First-principles data

Task: estimate the one-shot HSE06 on r2SCAN+rVV10 orbitals and geometries result for a free-standing (001) film of 6 cation layers cut from polar orthorhombic (Pca21) ZrO2 (polar axis c, with 1 × (O²⁻ added on the positive face and O²⁻ taken off on the negative face) per 27 Å² cell, faces named by its polarization as cut) (remark: not checked against measurements; the film left that phase as it relaxed, and what it became depends on the search; rough, as the bare film leaves this phase).
Answer: formation energy per surface charge pair, referenced to the bare film (negative values are favorable) 0.025 eV